Density: theory against experiment

Nd3CuSnSe7 (P63). Calculations give 6.3 g/cm³ with HSE06 and 6.4 g/cm³ with r2SCAN+rVV10. Measurements give 6.4953 g/cm³ (hexagonal, calculated from lattice parameters).

HgBr (I4/mmm). Calculations give 7.8 g/cm³ with r2SCAN+rVV10, 7.59 g/cm³ with r2SCAN+D4, 7.301 g/cm³ with HSE06+D3, 7.65 g/cm³ with optB86b-vdW and 7.652 g/cm³ with r2SCAN+D3(BJ). Experiment gives 7.51 g/cm³.

PtB (P63/mmc). Calculations give 15.33 g/cm³ with PBE, 15.66 g/cm³ with r2SCAN+rVV10, 15.77 g/cm³ with PBEsol and 15.54 g/cm³ with r2SCAN. In the lab it is 17.253 g/cm³ (X-ray) and 17.25 g/cm³ (hexagonal, theoretical density from lattice).

beta-CoSO4. Calculations give 3.79 g/cm³ with r2SCANh, 3.75 g/cm³ with r2SCAN+U and 3.82 g/cm³ with r2SCAN+U+rVV10. Experiment gives 3.71 g/cm³ (H0_9 type).

wurtzite MgTe. Calculations give 3.73 g/cm³ with HSE06, 3.73 g/cm³ with r2SCAN, 3.75 g/cm³ with r2SCANh, 3.879 g/cm³ with LDA and 3.775 g/cm³ with PBEsol. Measurements give 3.86 g/cm³ (wurtzite, calculated density), 3.85 g/cm³ (wurtzite) and 3.81 g/cm³ (β, wurtzite).

monoclinic Fe3Se4. Calculations give 7.01 g/cm³ with PBE and 6.07 g/cm³ with r2SCAN+rVV10. Measurements give 6.52 g/cm³ (monoclinic, pseudo NiAs type, powder, 293 K, X-ray density from cell, neutron diffraction).

bcc Fe (Im-3m). Calculations give 8.166 g/cm³ with PBE, 7.88 g/cm³ with r2SCAN, 8.561 g/cm³ with PBEsol and 7.96 g/cm³ with r2SCAN+rVV10. Measurements give 7.87 g/cm³ (α), 7.86 g/cm³ (α (bcc)), 7.85 g/cm³ (bcc, 298 K) and 7.88 g/cm³ (native iron, cubic).

MoI2 (Cmce). Calculations give 5.52 g/cm³ with r2SCAN+rVV10. Experiment gives 5.28 g/cm³ (298 K) and 5.278 g/cm³ (298 K).

VO2(B) (C2/m). Calculations give 4.07 g/cm³ with r2SCAN, 4.07 g/cm³ with HSE06, 4.145 g/cm³ with PBEsol, 4.07 g/cm³ with r2SCAN+U+rVV10 and 4.018 g/cm³ with PBE. Experiment gives 4.05 g/cm³ (VO2(B)).

NH4CuMoS4 (I-4). Calculations give 2.99 g/cm³ with r2SCAN+rVV10. Measurements give 2.93 g/cm³ (tetragonal, X-ray density, X-ray powder diffraction) and 2.94 g/cm³ (tetragonal, powder, direct density measurement).

hedenbergite (CaFeSi2O6). Calculations give 3.69 g/cm³ with r2SCAN+U+rVV10, 3.67 g/cm³ with r2SCAN, 3.733 g/cm³ with PBEsol, 3.62 g/cm³ with HSE06 and 3.59 g/cm³ with PBE. Measurements give 3.55 g/cm³ (hedenbergite (monoclinic pyroxene)) and 3.656 g/cm³ (hedenbergite, C-centered clinopyroxene, from unit cell).

cubic CsPbF3 (Pm-3m). Calculations give 5.71 g/cm³ with HSE06, 5.607 g/cm³ with PBE, 5.938 g/cm³ with PBEsol, 6.281 g/cm³ with LDA and 5.84 g/cm³ with r2SCAN. Experiment gives 6 g/cm³.

PbAs2O6 (P-31m). Calculations give 6.75 g/cm³ with HSEsol, 6.59 g/cm³ with HSE06, 6.57 g/cm³ with r2SCAN, 6.538 g/cm³ with PBEsol and 6.309 g/cm³ with PBE. Experiment gives 6.42 g/cm³ (288 K).

TbB6 (Pm-3m). Calculations give 5.44 g/cm³ with r2SCAN and 5.445 g/cm³ with PBEsol. Measurements give 5.37 g/cm³ (cubic, theoretical density from lattice), 5.422 g/cm³ (X-ray density) and 5.36 g/cm³ (X-ray).

K2PdO2 (Immm). Calculations give 4.47 g/cm³ with r2SCAN, 4.56 g/cm³ with r2SCAN+rVV10, 4.42 g/cm³ with HSE06, 4.278 g/cm³ with PBEsol and 4.26 g/cm³ with PBE. Experiment gives 4.44 g/cm³ (X-ray density, X-ray diffraction) and 4.436 g/cm³ (X-ray density, X-ray diffraction).

Tl-2201 (Tl2Ba2CuO6) (I4/mmm). Calculations give 8.131 g/cm³ with PBEsol, 7.95 g/cm³ with r2SCAN, 7.708 g/cm³ with PBE and 7.91 g/cm³ with r2SCAN+U. Experiment gives 8.06 g/cm³.